Compound	Case	Functional	Remark	Result
Si(100)-(2×1), with one H on each dimer atom	etch step (*Si)2(*SiH)SiH + HF(g) + NH3(g) → (*Si)2(*SiH)SiF + H2(g) + NH3(g) (HF replacing H, with NH3 as the proton's relay), 1.18 nm² cell	ωB97M-V//r²SCAN+rVV10 with a CCSD(T) cluster correction	not checked against measurements	coadsorption energy of the two molecules before reaction (negative = bound) -0.82 eV; reaction energy from the separated reactants to the separated products -0.91 eV; energy of the adsorbed product state with respect to the separated reactants -1.35 eV; energy change on desorption of both gaseous products 0.43 eV
hydroxylated α-cristobalite SiO2(101) with 4.9 single silanols per nm²	etch step (*CH2)2(*O)SiF + HF(g) + H2O(g) → (*CH2)(*O)SiF2 + *CH3 + H2O(g) (HF breaking the Si-C back bond, with H2O as the proton's relay; CH2 in place of two of the site's O neighbours), 1.63 nm² surface cell	r²SCAN+rVV10	not checked against measurements	coadsorption energy of the two molecules before reaction (negative = bound) -1.36 eV; reaction energy from the separated reactants to the separated products -1.07 eV; energy of the adsorbed product state with respect to the separated reactants -1.62 eV; reaction energy of the product desorption step 0.55 eV
NH2/NH-terminated a-Si3N4 (4.3 NH2 nm⁻², 4.3 NH nm⁻²)	etch step (*N)2(*NH)Si(NH2) + HF(g) + HF(g) → (*N)(*NH)SiF(NH2) + *NH + HF(g) (HF breaking the Si-N back bond (to *N), with a second HF as the proton's relay), scission of the 1.81 Å bond at the Si with starting Si-N bonds of 1.71, 1.71, 1.81 and 1.85 Å, in-plane cell area 1.16 nm²	r²SCAN+rVV10	not checked against measurements; a lower adsorbed state, with the proton already passed, may exist; a proton is already shared or passed in the adsorbed state; one patch of a glass that a learned potential made; one site of one small amorphous model; the surface is metastable, as it has a lower form	coadsorption energy E_coads of both reactant molecules (negative = bound) -1.76 eV
H-terminated Si0.5Ge0.5(100)-(2×1) surface with one H per dimer atom	etch step (*Ge)2(*GeH)SiF + HF(g) + H2O(g) → (*Ge)2SiF2 + *GeH2 + H2O(g) (HF breaking the Si-Ge dimer bond, with H2O as the proton's relay), reactant-state bonds at one Si centre: r(Si–F) = 1.61 Å, r(Si–Ge) = 2.38/2.39/2.45 Å, cell area = 1.22 nm²	r²SCAN+rVV10	not checked against measurements; one random arrangement of the alloy	coadsorption energy of the two molecules before reaction (negative = bound) -0.90 eV; reaction energy from the separated reactants to the separated products -1.48 eV; energy of the adsorbed product state with respect to the separated reactants -1.70 eV; reaction energy of the product desorption step 0.22 eV